First-principles data

CdSc₂Ag (space group P4/mmm, no. 123) was studied in DFT (r2SCAN), where its theoretical band gap equals 0.00 eV.